DFT results

r²SCAN+rVV10 predicts that a C₇H₉Cl₄Hg₂NO(010) slab (P-1) (top layer Hg, then Cl, from the bulk band edges) has an electron affinity of 4.2 eV. HSE06 hybrid DFT gives the (01-12) surface of Li3AlH6 (R-3) (ending in LiH2 over Li, from the bulk band edges) an electron affinity of 0.8 eV. r2SCAN meta-GGA gives a MgCd₄O₅(110) slab (I-4) (top layer half a plane of O, then Cd and O, from the bulk band edges) an electron affinity of 5.1 eV. r2SCAN meta-GGA predicts that the (010) face of CaBiO(PO₄) (P-1) (top layer O, then P, from the bulk band edges) has an electron affinity of 3.6 eV. HSE06 hybrid DFT gives an α-TeO₂(101) slab (top layer Te, then O, from the bulk band edges) an electron affinity of 2.8 eV. HSE06 hybrid DFT predicts that a Ca₃InP₃(100) slab (Pnma) (top layer half a plane of P, then Ca, Ca, P, Ca, InP, InP, Ca, P, Ca, Ca and 2 P, from the bulk band edges) has an electron affinity of 2.2 eV. HSE06 hybrid DFT predicts that the (100) surface of K3GaTe3 (P21/c) (ending in KTe over K, from the bulk band edges) has an electron affinity of 2.1 eV. r²SCAN+rVV10 predicts that a GeSe₂(010) slab (Fdd2) (top layer half a plane of Se, then Se and Ge, from the bulk band edges) has an electron affinity of 4.2 eV. r²SCAN+rVV10 predicts that a Hg₃CdS₄(001) slab (I-42m) (top layer half a plane of Hg, then 2 S, from the bulk band edges) has an electron affinity of 5.5 eV. HSE06 hybrid DFT gives a C₄H₁₄Br₄N₂Pb(-111) slab (P-1) (top layer Br, then HBr, 4 H, H₂Br, H, C, HBr, N and C₂NH₃, from the bulk band edges) an electron affinity of 3.1 eV. r2SCAN meta-GGA gives a Sr₃Sn₂O₇(100) slab (I4/mmm) (top layer Sr₃Sn₂O₇, then Sr₃Sn₂O₇, from the bulk band edges) an electron affinity of 2.0 eV. r2SCAN meta-GGA predicts that the (120) surface of Zn2InTaN4 (Pmn21) (ending in ZnN over In, N and ZnN, from the bulk band edges) has an electron affinity of 3.4 eV.